DFT results

[DFT (LDA)] TaCrN₂ (No. 123), (001) biaxial strain, ε∥ = +4.5%, ε⊥ = 0: magnetic moment = 0.63 μB/atom
[DFT-PBEsol] Heusler TiNi₂Ga, fixed TiNi₂Al cell: magnetic moment = 0.00 μB/atom
[DFT-r2SCAN] Fe₃Co₁₀Pt (No. 156), (0001) in-plane biaxial strain of +2%: magnetic moment = 1.90 μB/atom
[DFT-PBE] Fe2AsO5 (Imma): magnetic moment = 0.00 μB/atom
[SCAN] Ti₂YScO₆ (No. 156), under 4.5 GPa pressure: magnetic moment = 0.20 μB/atom
[DFT-PBE] KFe₂As₂ (No. 139), uniaxial strain ∥ [100]: +1%: magnetic moment = 0.29 μB/atom
[revPBE] Gd₃AlGe (No. 221): magnetic moment = 4.33 μB/atom
[DFT-r2SCAN] BaLu₂V₂O₇ (No. 44): magnetic moment = 0.33 μB/atom